ZnAlSbTe in R3m, (11-20) surface, 6.5 Å film by TM (remark: doubtful: it includes the strain energy of another functional's geometry) → surface energy γ 0.5 J m⁻²
Zr5Si3N in P6_3/mcm, zirconium-site hafnium (Hf_Zr) (8-fold site), 1 of 20 replaced by DFT-PBEsol → density of states within about 0.4 eV of the Fermi energy 0.437 states/eV per atom
Ti3Au4Al in I4/mmm by DFT-HSE06 (remark: doubtful: the cells may be in different spin or electronic states, so their differences needn't come from the stated change) → total magnetic moment per atom 0.3 μ_B/atom
Sr-Zn-Ga compound SrZnGa in P6_3/mmc by PET-OMat-S (machine-learned potential) (remark: doubtful: it relaxed to a cell whose proportions differ from the given one's by over 8%) → formation energy -0.4 eV/atom
LaBiO2Se in P2_1/m by DFT-r2SCAN → formation energy -2.2 eV/atom
Mg-Ta-Pt compound MgTaPt2 in P4/mmm, (110) surface plane, 6.1 Å thin film by DFT-r2SCAN → surface energy γ 2.0 J m⁻²
CoNiCuAl2 in P3m1 by DFT-PBEsol → formation energy -0.3 eV/atom
hafnium nickel phosphide (HfNiP) in Pnma by r2SCAN+rVV10 → calculated bandgap 0.0 eV
Nb-Rh-Pt-Pd compound NbRhPtPd in I-4m2, neutral rhodium-on-niobium antisite (Rh_Nb), 32-site supercell, all Δμ = 0 relative to the elemental phases by DFT-HSE06 (remark: doubtful: it includes the strain energy of another functional's geometry) → E_f 2.6 eV
Hf-Ta-Ir compound HfTa4Ir5 in P4/mmm, (110) surface plane, 6.1 Å thin film by DFT-PBEsol → surface energy γ 2.9 J m⁻²
tantalum nickel germanide (TaNiGe) in Pnma, (001) surface plane, 7.1 Å thin film by DFT-r2SCAN → surface energy γ 2.6 J m⁻²
TaVSi in P4/nmm, (100) surface, 5.3 Å film by DFT-PBEsol → surface energy γ 3.0 J m⁻²
tungsten molybdenum chromium carbide (WMoCrC3) in Amm2 by DFT-HSE06 → density of states within about 0.4 eV of the Fermi energy 0.175 states/eV per atom
magnesium zinc tungsten nitride (MgZn3W4N8) in C2/m by PET-OMAD-S (machine-learned potential) → formation energy -0.6 eV/atom
BaCo2P2O8 in R-3, neutral vacancy on the oxygen sublattice (V_O) (4-fold site), 52-site supercell, all Δμ = 0 relative to the elemental phases by DFT-PBEsol (remark: doubtful) → E_f 4.3 eV
D019 Ti3In in P6_3/mmc, indium-site copper (Cu_In), x_Cu = 25% by DFT (LDA) → density of states within about 0.4 eV of the Fermi energy 1.416 states/eV per atom
SnGe5 in Pmm2, neutral Sn vacancy, 24-atom cell, Sn-rich by DFT (LDA) → E_f 2.4 eV
lead telluride (Pb8Te), (001) surface slab, approximately 10 Å thick, with Sr on the outermost Pb sites by SG4 → E_vac − E_F 3.2 eV
MgCd5Te6 in P-4m2, As substituting for Te (site 1 of 3), 1 in 12 by DFT-HSE06 (remark: doubtful) → total spin magnetic moment of the cell 0.000 μ_B, maximum local spin moment 0.000 μ_B
tantalum boride (Ta3B4) in Immm, tantalum-site bismuth (Bi_Ta) (7-fold site), 1 of 15 replaced by r2SCAN+D3(BJ)+SOC → density of states within about 0.4 eV of the Fermi energy 0.269 states/eV per atom
Ruddlesden-Popper strontium orthotitanate, titanium-site cerium (Ce_Ti), 1 of 5 replaced by DFT-PBEsol → ΔE_sub 1.9 eV
Zr-Au-Al compound ZrAu2Al2 in P4/nmm by v2-sregTM → density of states within about 0.2 eV of the Fermi energy 0.450 states/eV per atom
Mn (manganese metal) in Fm-3m, substitutional iron (Fe_Mn), 1 of 27 replaced by HSE03 → density of states within about 0.4 eV of the Fermi energy 0.816 states/eV per atom
titanium lead oxide (Ti6Pb2O) in P-3m1, (10-10) surface plane, 15.4 Å thin film by DFT-r2SCAN → avg. NN distance r_NN 2.288 Å, geometric slab thickness excluding atomic radii 14.09 Å, shortest interatomic distance d_min 2.011 Å